Compound & Space group & System & Theory & Result \\
\hline
TeS$_{2}$ & R-3m & ε$_{biax}$ = -1% in the (0001) plane & rVV10 & E$_{strain}$ 1.627 meV/atom; mean in-plane stress (negative in compression) -1.029 GPa \\
K$_{2}$HOCl & P2$_{1}$/m & uniaxial strain ∥ [001]: -1% & GGA-PBEsol & E$_{strain}$ 0.202 meV/atom; stress along the uniaxial loading direction (positive for tension) -0.315 GPa \\
Al$_{2}$BP$_{2}$As & P3m1 & ε$_{biax}$ = +1% in the (0001) plane & DFT-LDA & E$_{strain}$ 2.193 meV/atom; mean in-plane stress (negative in compression) 1.954 GPa \\
3R-WS$_{2}$ & - & strained +4.5% in shear between [11-20] and [0001] & rVV10 & E$_{strain}$ 1.687 meV/atom; shearing stress (τ) 0.638 GPa \\
NaLuS$_{2}$ & R-3m & ε$_{biax}$ = -1.5% in the (0001) plane & r²SCAN & E$_{strain}$ 4.247 meV/atom; mean in-plane stress (negative in compression) -2.142 GPa \\
GeC & R-3m & +3% biaxial strain in the (10-10) plane & OFR2 & E$_{strain}$ 25.16 meV/atom; mean in-plane stress (negative in compression) 10.87 GPa \\
ilmenite-type MgGeO3 & R-3 & +1.5% biaxial strain in the (10-10) plane & GGA-PBEsol & E$_{strain}$ 4.445 meV/atom; mean in-plane stress (negative in compression) 4.747 GPa \\
Pb4Cd2S3Se3 & C2/m & +2.25% uniaxial strain along [010], other dimensions held & PET-OMat-S (machine-learned potential) & E$_{strain}$ 3.510 meV/atom; stress along the uniaxial loading direction (positive for tension) 1.844 GPa \\
Ba4As2HBr & R-3m & -1.5% biaxial strain in the (0001) plane & GGA-PBEsol & E$_{strain}$ 1.645 meV/atom; mean in-plane stress (negative in compression) -0.544 GPa \\
Ag$_{3}$TiF$_{7}$ & R3m & uniaxial strain ∥ [11-20]: -1% & GGA-PBEsol & E$_{strain}$ 0.132 meV/atom; stress along the uniaxial loading direction (positive for tension) -0.300 GPa \\
GeSi5 & Imm2 & -2.25% uniaxial strain along [010], other dimensions held & Tersoff (force field) & E$_{strain}$ 5.762 meV/atom; stress along the uniaxial loading direction (positive for tension) -4.040 GPa \\
Cu$_{3}$N & Pm-3m & +2.25% biaxial strain parallel to (001), zero out-of-plane strain & PBEsol+U & E$_{strain}$ 12.17 meV/atom; mean in-plane stress (negative in compression) 6.311 GPa \\